- bare Ru(0001) versus amorphous SiO2 with 4.1 OH per nm², initial uptake of tricarbonyl(1,3-cyclohexadiene)ruthenium after the inhibitor acetic acid (100 Pa; a layer with a one-molecule gap in each cell wherever it stays), precursor at 10 Pa: transition-state theory on r2SCAN+rVV10 (no better than guessing on published processes) (remark: this method missed its lab check on sticking probabilities; first steps on ideal surfaces, not a film's selectivity; one patch of a glass that a learned potential made; the slab has a lower form; this approach missed its lab check on selectivity; uptake on Ru(0001) is rough) log10 of the uptake rate on Ru(0001) over that on SiO2 (150 °C) -6.5, log10 of the uptake rate on Ru(0001) over that on SiO2 (250 °C) -6.0